DFT results

* freestanding (001)-oriented monoclinic HfO2 (P21/c) thin film with a thickness of 6 cation layers, surface loading of 3 H2O for every 26 Å² of each face: r2SCAN+rVV10 (remark: not checked against measurements) mean net charge (Bader) on surface H2O with no bonded cation neighbours 0.00 e, average bond length d_avg between surface H2O and its 1 coordinating cation 2.34 Å, net Bader charge averaged over surface H2O units each bonded to 1 metal ion 0.00 e